Calculated properties

crystal  symmetry  method  magnetization [T]  spin polarization of the density of states at the Fermi level [%]
cubic Cu3Al4PaO12  Im-3  r2SCAN  0.13  100